DFT results

| Compound | Symmetry | Case | Functional | Bulk modulus [GPa] | measured |
|---|---|---|---|---|---|
| ScTiPbN | P-3m1 | - | PBEsol | 122 | - |
| MgHgPb2P4 | I-4 | cell parameters taken from MgHgSn2P4 | r2SCAN | 73 | - |
| Cd5STe4 | Imm2 | - | PET-OMat-S+D3(BJ) (machine-learned potential) | 42 | - |
| cubic BaTiO3 | Pm-3m | - | PET-MAD-S 1.6 (machine-learned potential) | 169 | bulk modulus 200 GPa (cubic perovskite) |
| Cs2K2Mg4Sb3As | I4mm | - | HSE06 | 18 | - |
| Nb3Mo13 | Amm2 | - | PET-MAD-S 1.6 (machine-learned potential) | 165 | - |
| SrMoSe3 | Pm-3m | - | AM05 | 79 | - |
| Sc5InN6 | P4/mmm | - | PET-MAD-S 1.6 (machine-learned potential) | 195 | - |
| CrFe2Ni5 | I4/mmm | - | PET-OMat-S (machine-learned potential) | 172 | - |
| PbLaZnNbO6 | R3 | - | MACE-MPA-0 (machine-learned potential) | 94 | - |
| HgMg7S6Se2 | P3m1 | - | PET-MAD-S 1.6 (machine-learned potential) | 54 | - |
| KNa2P | R3m | - | PBEsol | 16 | - |
| Mn5Ga | Cmmm | - | PBEsol | 225 | - |
| NaLuTe2 | P63/mmc | - | PBEsol | 33 | - |
| YInF6 | R-3 | - | r2SCAN | 7 | - |
| Pd2Bi | Cmc21 | cell parameters taken from Pd2Sb | r2SCAN | 173 | - |